Computed values

| Compound | Symmetry | System | Theory | Remark | Result |
|---|---|---|---|---|---|
| NiPd$_2$Te$_2$ | Ibam | r2SCAN structure, axes c < a < b | DFT-PBEsol | - | ballistic conductance per area (across the (111) plane) 0.426 ×10¹⁵ S/m² |
| gas-phase dissociation InH(NEt2) → In(NEt2) + H | - | - | PBE0-D3(BJ)//ωB97X-D3(BJ) | not checked against measurements | bond dissociation energy at 0 K 1.02 eV |
| Ti(cyclo[CCHCHCHCHCH])(C6H6) adsorbed on Al-terminated γ-TiAl(110) | - | - | RPBE//rev-vdW-DF2 | the same calculation in rev-vdW-DF2 missed its lab check | formation energy (against Ti(s), CH4(g) and H2(g)) 14.34 eV |
| LaOsSi$_3$ | I4mm | r2SCAN structure | PBEsol + Boltzmann transport with a constant mean free path | the same calculation in r2SCAN missed its lab check | ordinary weak-field Hall coefficient at 295 K (negative if electron-like) (field along a) 1.17 ×10⁻¹⁰ m³/C; ordinary weak-field Hall coefficient at 295 K (negative if electron-like) (field along c) 1.51 ×10⁻¹⁰ m³/C; ordinary weak-field Hall coefficient at 295 K (negative if electron-like) (averaged over directions) 1.28 ×10⁻¹⁰ m³/C |
| pristine Ru(0001) | - | C atom (in CH2; bonded to 2 H, and to 3 Ru of the surface) of the adsorbed product of the step Me* → CH2* + H* (earlier: Me is adsorbed alone), coverage 0.99 per nm² | RPBE ΔSCF on r2SCAN+rVV10 geometries | the product may have lower forms | core-level C 1s binding energy (from the Fermi level, calibrated to one measured line) 283.61 eV |
| adsorbed nickel cluster of 3 atoms on clean MgO(100) | - | lowest form found, unreacted with the surface | rev-vdW-DF2 | the same calculation in r2SCAN+rVV10 missed its lab check; the program warned about an electronic state | binding energy per atom against free atoms (positive if bound) 2.74 eV |
| reaction WCl$_4$(NH$_2$)(g) + e⁻ → WCl$_3$(NH$_2$)⁺(g) + Cl(g) + 2e⁻ | - | - | PBE0-D3(BJ)//ωB97X-D3(BJ) | not checked against measurements | thermochemical threshold energy at 0 K 10.69 eV |
| amorphous oxide with a metal composition of In:Ga:Zn = 4:2:3 | - | O atom (neighbours Zn at 1.98 Å (which has 4 O), Zn at 2.03 Å (4 O), In at 2.15 Å (5 O), In at 2.28 Å (4 O); 2.82 Å from the defect) at an O vacancy (charge 0; the missing O was bonded to 2 In and 2 Zn; nearest metals In at 2.1 Å, Zn at 2.1 Å, Zn at 2.6 Å, In at 3.2 Å and In at 3.5 Å) | r2SCAN with a full core hole | such values missed their lab check; a learned potential made the glass; it may ionize in a larger cell; includes a lasting rearrangement of the glass | shift of the onset of the O K-edge absorption (relative to the same atom without the defect) -0.32 eV; shift of the centroid of the O K-edge absorption (relative to the same atom without the defect) -0.20 eV |
| amorphous oxide with a metal composition of In:Ga:Zn = 1:1:2 | - | O atom (bonded to 2 In and 2 Zn at 1.95 to 2.14 Å), defect-free, quenched sample 5 | LAK on r2SCAN geometries | such values missed their lab check; a learned potential made the glass | quadrupole coupling C_Q of ¹⁷O -3.25 MHz |
| low-density a-InGaZnO$_4$ model with ρ = 5.53 g·cm⁻³ | - | Ga atom (bonded to 4 O; 2.57 Å from the defect) at an O vacancy holding one H (charge -1; as H on metal; the missing O was bonded to 1 In and 2 Ga; nearest metals Ga at 1.6 Å, In at 2.3 Å, Ga at 2.6 Å, Zn at 3.5 Å and Ga at 3.5 Å) | DFT (r2SCAN) | not checked against measurements; a learned potential made the glass; metals trap two of the electrons, and in HSE06 such forms are almost never as stable as charge +1; includes a lasting rearrangement of the glass; without the cell's charged background, about 0.2 eV higher per unit of positive charge; with the core hole its sign may differ | initial-state Ga 1s binding-energy shift (relative to its element's mean in the defect-free film) 0.03 eV; initial-state Ga 1s binding-energy shift (relative to the same atom without the defect) 0.10 eV |
| hafnium lead carbide MAX phase | - | averaged over orientations, single crystal with fully diffuse surfaces | PBEsol + a Boltzmann size-effect model | not checked against measurements; its bulk resistivity comes from a calculation that missed its lab check | square-wire resistivity at 295 K (5 nm wide) 62.5 μΩ cm; square-wire resistivity at 295 K (10 nm wide) 42.0 μΩ cm; square-wire resistivity at 295 K (20 nm wide) 31.7 μΩ cm; square-wire resistivity at 295 K (50 nm wide) 25.8 μΩ cm |
| Cu substituting for Si at the Σ5 (310)[001] symmetric tilt grain boundary in fluorite CoSi2 | - | 1.12 solute atoms per nm² | LAK + Landauer transport | the same calculation in r2SCAN missed its lab check on pure metals' clean boundaries; a lower structure may exist; may not be converged | specific resistance added to the clean boundary's 0.030 fΩ m²; specific resistance 2.51 fΩ m²; mean electron reflection probability 66.3 %; Landauer conductance per area 0.2648 ×10¹⁵ S/m² |
| H-covered Ge0.875Sn0.125(001)-2×1, strained to the lattice of Ge (−1.9%) | - | reaction H* + H* → H2(g) (recombinative desorption) at the two atoms of one dimer (Ge-H and Ge-H), 2.56 nm² cell | r2SCAN+rVV10 | this method missed its lab check on barriers; one random arrangement of the alloy | activation barrier 2.07 eV; reverse barrier (from the adsorbed products) 0.84 eV |
| amorphous indium zinc oxide with an atomic In:Zn ratio of 1:3 | - | Zn atom (bonded to 4 O; 3.31 Å from the defect) at interstitial H (charge -1; as H on metal; nearest metals Zn at 1.7 Å, Zn at 1.8 Å, Zn at 2.5 Å, Zn at 2.6 Å and Zn at 3.0 Å) | DFT (r2SCAN) | such values missed their lab check; a learned potential made the glass; usually not the lowest form at this charge; includes a lasting rearrangement of the glass | quadrupole coupling C_Q of ⁶⁷Zn 25.6 MHz; field-gradient asymmetry η 0.73 |
| amorphous indium gallium oxide with an atomic In:Ga ratio of 1:2 | - | Ga atom (neighbours O at 1.79, 1.80, 1.93 and 1.96 Å; nearest metal Ga at 3.05 Å; 2.15 Å from the defect) at an O vacancy (charge +2; the missing O was bonded to 1 In and 2 Ga; nearest metals In at 1.9 Å, Ga at 2.0 Å, Ga at 2.1 Å, In at 3.3 Å and In at 3.4 Å) | LAK ΔSCF on r2SCAN geometries | not checked against measurements; a learned potential made the glass; includes a lasting rearrangement of the glass; without the cell's charged background, about 0.2 eV higher per unit of positive charge | core-level Ga 2p binding-energy shift (relative to its element's mean in the defect-free film) 0.33 eV |
| gaseous Ti(CF3)Cl3 | - | name: trichloro(trifluoromethyl)titanium | binary-encounter-Bethe (BEB) theory on Hartree-Fock orbitals with an ωB97M-V threshold | not checked against measurements; Hartree-Fock's electronic state may differ from DFT's | total electron-impact ionization cross section at 12 eV 0.0761 Å²; total electron-impact ionization cross section at 15 eV 0.785 Å²; total electron-impact ionization cross section at 20 eV 3.80 Å²; total electron-impact ionization cross section at 30 eV 8.71 Å²; total electron-impact ionization cross section at 50 eV 13.4 Å²; total electron-impact ionization cross section at 70 eV 14.9 Å² |